DFT results

clean Ge(100)-p(2×2) with buckled dimers, surface Ge atom (bonded to 3 Ge, and to Ti of the adsorbate; 0.3 Å below the adsorbate-free surface's top heavy atom) beside the adsorbed product of the step Ti(NMe2)4 → Ti(NMe2)3* + NMe2*, coverage 0.78 per nm² | r2SCAN on r2SCAN+rVV10 geometries (remark: the product may have lower forms) | Bader charge of Ge (ground state): -0.28 e | Bader charge of Ge (with the core hole, counting its charge): -0.57 e